First-principles data

crystal  system  functional  remark  E_seg,min (from a bulk Cu interstitial site, negative if bound) [eV]
C at the coincidence interface of Cu(111) with two sheets of 2H-MoS2  1.04 nm² of interface per solute atom, surface cell ratio 19:12, relative rotation 6.6°, residual MoS2 strain -0.2% / -0.2%  rev-vdW-DF2  not checked against measurements; an idealized interface, with no sites tried inside the MoS2  -0.22